First-principles data

Within r2SCAN, the tetragonal Ti3Cu(110) surface [P4/mmm] (8.1 Å film) is found to have a work function of 4.00 eV.

the tetragonal MgTi(101) surface [P4/nmm] (16.4 Å film) was studied in r2SCAN, where its work function equals 3.62 eV.

Within r²SCAN-L, the rhombohedral ScPt2Zn2Ga2(0001) surface [R-3m] (20.7 Å film) is found to have a work function of 4.01 eV.

Within r²SCAN+D3(BJ), the cubic BaPdGe(001) surface [P2_13] (10.1 Å film) is found to have a work function of 3.00 eV.

the hexagonal CoPdNi2(11-20) surface [P-6m2] (3.8 Å film) was studied in PBEsol, where its work function equals 4.67 eV.

Within PBEsol, the hexagonal Ti4Co3(0001) surface [P6_3/m] (10.5 Å film) is found to have a work function of 4.06 eV.

Within HSE12s, the rhombohedral Ru2Co2NiAl5(11-20) surface [R-3m] (8.2 Å film) is found to have a work function of 4.73 eV.

the tetragonal Y2ScIn2(101) surface [P4/mbm] (7.6 Å film) was studied in r2SCAN, where its work function equals 3.40 eV.

the tetragonal Sc2Cu2Sn(101) surface [P4/mbm] (9.3 Å film) was studied in r2SCAN, where its work function equals 3.40 eV.

the tetragonal InAl5(110) surface [P4/mmm] (4.2 Å film) was studied in GAM, where its work function equals 4.27 eV.

the rhombohedral Ag4CuS2(0001) surface [R-3m] (7.1 Å film) was studied in vdW-DF3-opt2, where its work function equals 4.79 eV.

Within PBEsol, the hexagonal AuCoS2(11-20) surface [P6_3/mmc] (8.3 Å film) is found to have a work function of 5.37 eV.

the hexagonal Co3Al(11-20) surface [P-6m2] (7.7 Å film) was studied in r2SCAN, where its work function equals 4.33 eV.

Within r2SCAN, the tetragonal Y5PtZn4(110) surface [P4/mmm] (7.5 Å film) is found to have a work function of 3.57 eV.

the tetragonal Sc4Zn(101) surface [I4/mmm] (9.6 Å film) was studied in HSE12, where its work function equals 3.02 eV.

Within mBEEF, the hexagonal Co3Ni3Cu(10-10) surface [P6_3/m] (11.3 Å film) is found to have a work function of 4.42 eV.

A (001) film of Cr2TeO6 (about 9 Å thick, with Se for the outermost O) was studied in LDA, where its work function equals 4.91 eV.

the orthorhombic Cs2Pt2NiSe4(110) surface [Fmmm] (8.5 Å film) was studied in HSE06, where its work function equals 4.26 eV.

Within r2SCAN, the (010) surface of ScPdAu4 [C2/m] (8.6 Å film) is found to have a work function of 4.87 eV.

Within LDA, the rhombohedral Ti2Pt3Zn2(0001) surface [R-3m] (13.2 Å film) is found to have a work function of 4.73 eV.

Within HSE06, the (100) surface of Zr3Ta2C5 [C2/m] (14.0 Å film) is found to have a work function of 4.67 eV.

the orthorhombic Pd4Ge(100) surface [Cmmm] (6.0 Å film) was studied in HSE06, where its work function equals 4.83 eV.

Within LDA, the hexagonal CaMg3(10-11) surface [P6_3/mmc] (11.8 Å film) is found to have a work function of 3.57 eV.

Within r²SCAN-L, a 2D sheet of HfZrTaSe6 is found to have a work function of 4.94 eV.